MoS2 (4 layers, stacking order AbA BcB CaC AcA), sites lettered from the bottom, anions in capitals; DFT-LDA (remark: not checked against measurements); vdW gap d_vdW between layers 1 and 2 from the bottom (atomic plane to atomic plane): 2.891 Å; vdW gap d_vdW between layers 2 and 3 from the bottom (atomic plane to atomic plane): 2.895 Å; vdW gap d_vdW between layers 3 and 4 from the bottom (atomic plane to atomic plane): 2.926 Å
a 5-layer stack of WSe2 in AbA BaB AcA CbC BcB stacking, sites lettered from the bottom, anions in capitals; r²SCAN+rVV10; vdW gap d_vdW between layers 1 and 2 from the bottom (atomic plane to atomic plane): 3.267 Å; vdW gap d_vdW between layers 2 and 3 from the bottom (atomic plane to atomic plane): 3.274 Å; vdW gap d_vdW between layers 3 and 4 from the bottom (atomic plane to atomic plane): 3.272 Å; vdW gap d_vdW between layers 4 and 5 from the bottom (atomic plane to atomic plane): 3.266 Å